Calculated properties

At the r²SCAN level, substitutional Cd on the Mg site in calcite-type MgCO$_3$ (1 in 8) shows a unit-cell parameter a of 4.677 Å, a lattice constant c of 15.09 Å, a doped-site bond distance d$_{avg}$, averaged over the 6 nearest neighbours of 2.265 Å and an atomic volume change ΔΩ/Ω$_0$ of 3.259 %.

According to GGA-PBEsol, trigonal Mg$_3$ZnGe$_2$O$_8$ in P$\bar{3}$m1 has an ε$_s$ of 10.3.

According to GGA-PBEsol, the (11$\bar{2}$0) face of hexagonal NaNbSe$_2$ in P6$_3$/mmc (5.3 Å film) has a WF of 4.11 eV.

According to PET-OMat-S (machine-learned potential), the (11$\bar{2}$0) face of rhombohedral FePt in R$\bar{3}$m (9.4 Å film) has a surface energy per unit area of 2.10 J/m2.

According to PW91, the (111) face of cubic CaCl$_2$ in Fm$\bar{3}$m (7.6 Å film) has an ionization potential of 7.42 eV.

At the GGA-PBEsol level, the (001) face of C49-TiSi$_2$ (5.4 Å film) shows a surface energy per unit area of 2.02 J/m2.

According to PET-OMat-S (machine-learned potential), Ga substituting for Sn in TaSnSe4 in P2/m (1 in 4) (remark: doubtful: it includes the strain energy of another functional's geometry) has an energy of substitution of 0.04 eV.

According to vdW-DF2, the (10$\bar{1}$0) face of hexagonal Laves phase ZrOs$_2$ (13.4 Å film) (remark: doubtful: it includes the strain energy of another functional's geometry) has a surface energy per unit area of 2.39 J/m2.

In the lab, bulk SiO2 (phase not stated) shows a band gap of 9.0 eV (indirect). At the r²SCAN level, the (001) face of moganite (SiO$_2$) in C2/c (13.7 Å film) shows a calculated bandgap energy of 2.65 eV.

At the GGA-PBE level, substitutional Ru on the Al site (site 4 of 4) in monoclinic Al$_7$InP$_6$As$_2$ in C2 (1 in 14) (remark: doubtful) shows a total magnetic moment per cell of 0.986 μB and a largest atomic spin magnetic moment of 0.387 μB.

According to GGA-PBEsol, the (110) face of tetragonal CoNiAl$_2$ in P4/mmm (8.2 Å film) (remark: doubtful: it includes the strain energy of another functional's geometry) has a surface energy per unit area of 2.02 J/m2.

In experiments on ZrO2 (phase not stated), the electron affinity is 2.07 eV. At the vdW-DF-cx level, the (100) face of tetragonal ZrO$_2$ in P4$_2$/nmc (9.1 Å film) shows a conduction band minimum below the vacuum level of 2.33 eV.

At the PBE+D3(BJ) level, a 2D form of rhombohedral ScSbSTe$_2$ in R3m (2 layers) shows a DOS(E$_F$) of 0.248 states/eV per atom.

At the MACE-MPA-0 (machine-learned potential) level, the (0001) face of hexagonal Na$_3$Sb in P6$_3$/mmc (19.1 Å film) shows a surface energy per unit area of 0.25 J/m2.

According to DFT-LDA, a neutral Co-site vacancy in B20 CoGe in P2$_1$3 (32-atom cell, Ge-rich) (remark: doubtful: it includes the strain energy of another functional's geometry) has a defect formation energy of 0.30 eV.

At the GGA-PBEsol level, substitutional S on the N site (site 3 of 8) in monoclinic GeSi$_5$N$_8$ in Pm (1 in 16) shows a total magnetic moment per cell of 1 μB and a largest atomic spin magnetic moment of 0.047 μB.